Computed values

dried amorphous SiO2 with strained, exposed Si sites, 1.4 free OH/nm² and adsorbed MoOCl4 (coverage 0.69 per nm², intact) was studied in rev-vdW-DF2//r2SCAN+rVV10 (remark: the same calculation in r2SCAN+rVV10 missed its lab check; one small patch, and a learned potential made the glass; the surface is metastable, as it has a lower form; at best metastable, as a reacted form is lower in r2SCAN+rVV10), where its Ead (negative values indicate attraction to the surface) equals -0.71 eV.

Within ωB97M-V without VV10//ωB97X-D3(BJ), gaseous Cr(PF3) (name: (trifluorophosphine)chromium) (remark: not checked against measurements) is found to have a mean static electronic polarizability volume α′ of 16.6 Å³.

decomposition of surface-bound Ir(cyclo-CCHCHCHCH)(CH2CHCHCH2) to adsorbed Ir(CH2CHCHCH2) and adsorbed cyclo-CCHCHCHCH on iridium (211) was studied in rev-vdW-DF2, where its transition-state Ir–C bond length for the bond being broken equals 2.94 Å, its imaginary frequency of the transition state (magnitude, rigid slab) equals 91 cm⁻¹, its Bader charge on the adsorbate in the transition state (net) equals -0.22 e and its ΔE_ZPE‡ for the forward reaction equals -0.02 eV.

Within r2SCAN-D4/SMD//B3LYP-D4 with 12 explicit outer waters, the aqueous-phase ligand substitution step [Zn(H2O)6]²⁺ + C3H3NS ⇄ [Zn(C3H3NS)(H2O)5]²⁺ + H2O (ligand, in any protonation state: thiazole) (remark: the same calculation in ωB97M-V/SMD missed its lab check; the method's mean absolute error on like measurements is 1.9 log units) is found to have a log10 K_assoc at T = 25 °C of 3.1.

Within r2SCAN-D4//ωB97X-D3(BJ), the Cl⁻ + In(OH)⁺ ion-pair channel of gas-phase InCl(OH) under electron impact (remark: not checked against measurements) is found to have a thermochemical onset at 0 K of 7.59 eV.

gaseous WSCl (name: chlorosulfidotungsten) was studied in ωB97M-V//ωB97X-D3(BJ) (remark: not checked against measurements), where its vertical ionization energy equals 8.97 eV, its adiabatic IP equals 8.29 eV and its electron affinity (vertical) equals 2.12 eV.

a vacuum-separated Hf0.5Zr0.5O2 (110) slab containing 6 cation planes and constructed from the tetragonal structure (space group P42/nmc) (indexed on a 3.6 × 3.6 × 5.2 Å cell, Hf and Zr in alternate planes, with 2 HCl taken up on each face per 26 Å² cell) was studied in one-shot HSE06 on r2SCAN+rVV10 orbitals and geometries (remark: not checked against measurements; it may have no barrier to the lower form; sensitive to the arrangement of H; only metastable), where its Δ(E_vac − E_VBM) relative to the bare film (bulk VBM, mean of the two faces) equals 0.72 eV.

An O atom (bonded to 1 Ga and 3 Zn at 1.93 to 2.03 Å) in amorphous In-Ga-Zn oxide (In:Ga:Zn = 1:1:2) (defect-free, quenched sample 3) was studied in DFT-r2SCAN (remark: such values missed their lab check; a learned potential made the glass; the sign means little, as η is near 1), where its ¹⁷O quadrupole coupling C_Q (eQV_zz/h) equals 0.95 MHz and its EFG asymmetry parameter η equals 0.99.

Within ωB97M-V/SMD//B3LYP-D4, the aqueous cleavage of the Ti-O bond of Ti(OH)3-OSi(OH)3 (a cluster model of a silicate of Ti) by H2O2 (keeping its O-O bond) (3 further explicit waters, etchant at 1 mol/L, a path on which the metal first binds the new group) (remark: this method missed its lab check; includes the metal's uptake of water; the metal may hold too few waters; forms with a further bridge, which can be much lower, were left out) is found to have a ΔGRC relative to isolated reactants (T = 25 °C) of 10.7 kJ mol⁻¹, a Gibbs energy of activation Δ‡G for TS1 measured from the isolated reactants (formation of the Ti-O bond, 25 °C) of 43.8 kJ mol⁻¹, a ΔG(INT) relative to isolated reactants (bond unbroken, new metal-bound group other than H₂O, T = 25 °C) of 38.5 kJ mol⁻¹, a Gibbs free energy change ΔG on going from the separated reactants to the second TS (Ti–O scission) at 25 °C of 44.3 kJ mol⁻¹ and a ΔGPC relative to isolated reactants (T = 25 °C) of 2.5 kJ mol⁻¹.

Within HSE06 ΔSCF on r2SCAN+rVV10 geometries, a Ti atom (in C4H12N2Ti; bonded to 2 N, and to 3 O of the surface) of the adsorbed product of the step O-H* + O-Ti(NMe2)3* → (O)2Ti(NMe2)2* + HNMe2 (earlier: Ti(NMe2)4 binds at O-H and loses NMe2 as HNMe2) on hydroxylated anatase TiO2(001), with 4.7 terminal OH per nm² (coverage 0.78 per nm²) (remark: its lab check passed, but had no case like this; the real surface's full reconstruction is left out; the product may have lower forms; less sure for a transition metal in a compound) is found to have a Ti 2p3/2 CLS relative to the substrate component of -1.41 eV.

Within HSE06 on r2SCAN geometries, an O atom (bonded to 1 In, 1 Ga and 2 Zn; to 1 In and 2 Zn without the defect; 3.22 Å from the defect) at an O vacancy holding two H (charge +2; as one H on metal and a hydroxyl; the missing O was bonded to 3 In and 1 Zn; nearest metals In at 2.0 Å, Zn at 2.1 Å, In at 2.3 Å, In at 2.7 Å and Ga at 3.1 Å) in amorphous In-Ga-Zn-O (In:Ga:Zn = 4:2:3) (remark: such values missed their lab check; a learned potential made the glass) is found to have a ¹⁷O quadrupole coupling C_Q (eQV_zz/h) of -1.19 MHz.

Within r2SCAN+rVV10, the etch step (*C)3SiH + Br(g) → (*C)3Si• + HBr(g) (Br• taking H) on 4H-SiC(0001), with one H on each top Si atom (0.98 nm² cell) (remark: on the hexagonally stacked one of this polytype's two terraces) is found to have a change in perpendicular dipole moment per cell from the starting surface to the end of the step (positive towards the vacuum, any evolved gas removed) of -0.01 e Å.

Within ωB97M-V//ωB97X-D3(BJ), the gas-phase dissociation BH3(SMe2)⁺ → BH2(SMe2)⁺ + H (remark: not checked against measurements) is found to have a ΔE_diss(0 K) of 0.74 eV.

Al on Zn's site next to a vacancy of In in InGaZnO4 [P2/m] (Ga and Zn ordered in rows, charge -2, on the In site with 6 O at 2.15 to 2.21 Å) was studied in DFT-r2SCAN, where its Q_O (Bader, single atom at r = 3.3 Å from the defect centre) equals -1.28 e, its average partial charge from Bader analysis of 2 indium atoms 3.6 Å away from the defect center equals 1.94 e, its Q_O (Bader, single atom at r = 3.9 Å from the defect centre) equals -1.34 e, its Q_O (Bader, single atom at r = 4.0 Å from the defect centre) equals -1.26 e and its average partial charge from Bader analysis of 2 indium atoms 4.4 Å away from the defect center equals 1.94 e.

The reaction C6H11* + H2 → C6H12 + H* at a full inhibitor layer of 3-hexyne (bound by hexyne + H* → C6H11*; 2.5 per nm²) on amorphous HfO2 with 6.7 OH/nm² (1.19 nm² cell) was studied in HSE06-D3(BJ)//r2SCAN+rVV10 (remark: r2SCAN+rVV10 missed its lab check on layers' densities and losses; a higher saddle may lie on the way; one patch of a glass that a learned potential made), where its ETS − EIS, with the adsorbed state as initial state (IS) equals 2.91 eV and its saddle-point energy relative to the isolated reactants equals 2.83 eV.

An In atom (bonded to 6 O at 2.10 to 2.29 Å) in amorphous In-Ga-Zn oxide (In:Ga:Zn = 1:2:1) (defect-free, quenched sample 3) was studied in LAK on r2SCAN geometries (remark: such values missed their lab check, which had only other elements; a learned potential made the glass), where its ¹¹⁵In NMR quadrupolar coupling parameter C_Q equals 93 MHz.